Formula & Symmetry & System & Method & Remark & Result \\
\hline
InGa4Sb5 & R3m & (11-20) surface, 6.6 Å film & PET-OMat-S (machine-learned potential) & - & surface energy σ 0.42 J m⁻² \\
SnWO$_{4}$ & I4$_{1}$md & - & PET-OMat-S (machine-learned potential) & - & maximum zone-centre vibrational frequency of the computational cell 732.8 1/cm \\
ordered Hf$_{0.5}$Ti$_{0.5}$N & P4/mmm & - & GGA-PBEsol & - & θ$_{D}$ from the mean sound velocity 643.1 K \\
ordered CdTe$_{0.25}$Se$_{0.75}$ & P$\bar{4}$3m & - & r²SCAN & - & cell volume per atom 30.4 Å^3/atom \\
WSeTe & P$\bar{6}$m2 & In atom occupying a W lattice site (next to 6 Se), 1 out of 8 & rev-vdW-DF2 & - & computed widest DOS gap near the Fermi level E$_{F}$ 0.462 eV; computed energy separation between the highest filled and lowest empty states 0.000 eV \\
ordered WSi$_{1.5}$Ge$_{0.5}$ & Amm2 & neutral Ge vacancy, 36-atom host supercell, chemical potentials taken from the elemental phases & DFT-LDA & doubtful: it includes the strain energy of another functional's geometry & formation energy E$_{f}$ 2.23 eV \\
CuPt-ordered In$_{0.5}$Ga$_{0.5}$Sb(11$\bar{2}$0) & - & 6.7 Å thick film & PET-OMat-S (machine-learned potential) & - & surface energy σ 0.38 J m⁻² \\
HfTiN(100) & Cmmm & 13.9 Å thick film & revPBE & - & work function 2.85 eV \\
ordered In$_{0.5}$Ga$_{0.5}$S & P$\bar{3}$m1 & freestanding sheet, 1L nanosheet & PBE+D3 & doubtful & CBM depth below vacuum 4.15 eV \\
hR6-CaSi$_{2}$(11$\bar{2}$0) & - & 7.7 Å thick film & GGA-PBEsol & - & density of states within about 0.2 eV of the Fermi energy 0.308 states/eV per atom \\
TaMnB$_{4}$ & R3m & neutral Mn vacancy, referenced to the elemental phases, 24 atoms per supercell, biaxial ε$_{∥}$ = +1% in (0001) & PET-OMat-S (machine-learned potential) & - & formation energy E$_{f}$ 2.75 eV \\
CdHfO3 & C2/m & (001) surface, 14.1 Å film & GGA-PBE & - & ionization potential 6.15 eV \\
TaRu2Al & P4/mmm & - & GGA-PBE & - & cell volume per atom 14.8 Å^3/atom \\
ordered Ge$_{1.5}$Si$_{1.5}$N$_{4}$ & C2 & Al atom occupying a Si lattice site (site 1 of 2), 1 out of 6 & PBE0 & - & computed widest DOS gap near the Fermi level E$_{F}$ 3.772 eV; computed energy separation between the highest filled and lowest empty states 0.000 eV; net magnetic moment of the simulation cell (spin only) 1 μB; largest local magnetic moment (spin contribution) 0.087 μB \\
Si$_{2}$CN$_{4}$ & Aea2 & neutral N vacancy (3-fold site), 28 atoms per supercell & GGA-PBE & - & net magnetic moment of the simulation cell (spin only) 1 μB; largest local magnetic moment (spin contribution) 0.166 μB \\
ordered ZnS$_{0.25}$Se$_{0.5}$Te$_{0.25}$(11$\bar{2}$0) & P3m1 & 4.1 Å thick film & r2SCAN+rVV10 & - & ionization potential 6.22 eV \\
GeSi$_{5}$(11$\bar{2}$0) & P3m1 & hydrogen-terminated film, 5.8 Å thick & DFT-LDA & - & CBM depth below vacuum 3.26 eV \\
ZrCl4 & P-1 & Se substituting for Cl (1-fold site), 1 in 24 & r2SCAN+D3(BJ) & - & net magnetic moment of the simulation cell (spin only) 0.999 μB; largest local magnetic moment (spin contribution) 0.531 μB \\
IrCoAl$_{2}$ & P4/mmm & neutral Ir-on-Co antisite, 32 atoms per supercell & GGA-PBEsol & - & mean outward NN displacement Δr around the defect 0.047 Å; greatest distance moved by any host atom 0.047 Å \\
AlBN$_{2}$(010) & Pmc2$_{1}$ & 15.0 Å thick film & GGA-PBEsol & - & ionization potential 5.28 eV \\
TiNiSi$_{4}$(11$\bar{2}$0) & R$\bar{3}$m & 3.6 Å thick film & GGA-PBEsol & - & surface energy σ 1.64 J m⁻² \\
PtNi$_{2}$(10$\bar{1}$1) & P$\bar{3}$m1 & 8.5 Å thick film & GGA-PBEsol & - & work function 5.16 eV \\
Ni$_{2}$PdAu & Pmm2 & - & GGA-PBE & doubtful: the average over energy may be far from the value at the Fermi level itself, and can even change the other way & density of states within about 0.4 eV of the Fermi energy 1.442 states/eV per atom; spin polarization near E$_{F}$ -65.14 % \\
ordered Zr$_{0.5}$Ti$_{0.5}$N & R$\bar{3}$m & neutral Zr vacancy, 28 atoms per supercell & GGA-PBEsol & - & density of states within about 0.4 eV of the Fermi energy 0.290 states/eV per atom \\
Mn2P & P-62m & Sb substituting for P (site 2 of 2), 1 in 9 & GGA-PBEsol & - & cell length a 6.023 Å; length of lattice vector c 3.328 Å; mean distance between the dopant and its 9 nearest neighbours 2.490 Å; ΔV$_{atom}$/V$_{atom}$ 4.343 % \\
Sr$_{5}$CdO$_{6}$ & Pmmm & Pb atom occupying a Sr lattice site (site 3 of 3), 1 out of 10 & PW91 & - & computed widest DOS gap near the Fermi level E$_{F}$ 1.628 eV; computed energy separation between the highest filled and lowest empty states 1.628 eV \\
Ta2VN3 & P3 & - & r²SCAN & - & formation energy per atom -1.28 eV atom⁻¹ \\
tetragonal BaNi$_{2}$As$_{2}$(101) & I4/mmm & 7.7 Å thick film & GGA-PBEsol & - & work function 4.05 eV \\
Ga$_{3}$AsSb$_{2}$ & I$\bar{4}$m2 & neutral Sb-on-Ga antisite (next to 4 Sb), 30-atom host supercell, chemical potentials taken from the elemental phases & PBEsol+D3 & doubtful: it includes the strain energy of another functional's geometry & formation energy E$_{f}$ 1.94 eV \\
YScO$_{3}$ & P$\bar{1}$ & neutral Y vacancy, 30-atom host supercell, chemical potentials taken from the elemental phases & GGA-PBEsol & doubtful: it relaxed to a cell whose proportions differ from the given one's by over 8% & formation energy E$_{f}$ 12.22 eV \\
rock-salt SrSe & - & neutral Sr vacancy, 32-site supercell, μ_Se at the Se-rich limit & r²SCAN & - & formation energy E$_{f}$ 2.83 eV \\
ZrNF & F-43m & - & GGA-PBEsol & - & cell length a 5.150 Å; calculated density 6.042 g cm⁻³; mean nearest-neighbour distance 2.230 Å; minimum interatomic distance 2.230 Å \\